{"formula": "Al(CH3)3I_ads + MoO2I_ads → Al(CH3)2I_ads + MoO2(CH3)I_ads over Mo(110)", "xc": "RPBE//rev-vdW-DF2", "remark": "an adsorbate has partly split; a pose with a barely broken bond is lower; a bond is so stretched that an adsorbate may be little more than its pieces; close to its periodic image, so may depend on the cell's size; the path may rise further; the barrier may be far too high, as the path may not begin at the reactant's lowest pose; only an estimate, as no saddle converged; a reactant or product has no intact minimum", "ΔE‡ from the separately adsorbed reactants [eV]": 0.45}
{"formula": "step in which adsorbed Ru(CH2CHCHCH2) and adsorbed O react to give adsorbed Ru(CH2CHCHCH) and adsorbed OH on Ru(10-15)", "xc": "rev-vdW-DF2", "remark": "this method missed its lab check", "ΔE‡ from the separately adsorbed reactants [eV]": 1.88}
{"formula": "H2* + F* → HF* + H* on Rh(111)", "xc": "r2SCAN+rVV10//rev-vdW-DF2", "remark": "the same calculation in rev-vdW-DF2 missed its lab check; the slab's lower magnetic state isn't used", "ΔE‡ from the separately adsorbed reactants [eV]": 0.32}
{"formula": "IrCl3(a) + Si(CH3)3(a) → IrCl2(a) + SiCl(CH3)3(a) on an Ir(111) surface", "xc": "rev-vdW-DF2", "remark": "this method missed its lab check", "ΔE‡ from the separately adsorbed reactants [eV]": 1.45}
{"formula": "reaction Cu(Me-amd)* + H* → Cu* + HMe-amd* on Cu(111)", "case": "HMe-amd: N,N'-dimethylacetamidine, Me-amd: N,N'-dimethylacetamidinate", "xc": "r2SCAN+rVV10//rev-vdW-DF2", "remark": "the same calculation in rev-vdW-DF2 missed its lab check; the saddle is only one stage's, and another may be higher; DFT didn't follow the whole path", "ΔE‡ from the separately adsorbed reactants [eV]": 0.94}
{"formula": "reaction Ti(CH3)F3* + H* → TiF3* + CH4* on Al-terminated Al3Ti(110)", "xc": "r2SCAN+rVV10//rev-vdW-DF2", "remark": "the same calculation in rev-vdW-DF2 missed its lab check", "ΔE‡ from the separately adsorbed reactants [eV]": 0.95}
{"formula": "H2* + Cl* → HCl* + H* step on the Al/Rh-terminated (110) facet of RhAl", "xc": "rev-vdW-DF2", "remark": "this method missed its lab check", "ΔE‡ from the separately adsorbed reactants [eV]": 1.32}
{"formula": "HCl* + O* → OH* + Cl* step on the Al/Co-terminated (110) facet of CoAl", "xc": "optB88-vdW//rev-vdW-DF2", "remark": "the same calculation in rev-vdW-DF2 missed its lab check", "ΔE‡ from the separately adsorbed reactants [eV]": 0.01}